{"formula": "Li4La4Si5Ge", "sg": "Cm, monoclinic", "xc": "GGA-PBEsol", "formation energy referenced to the Cmcm phases of Li2La2Ge3 and Li2La2Si3 [meV/atom]": 8.163}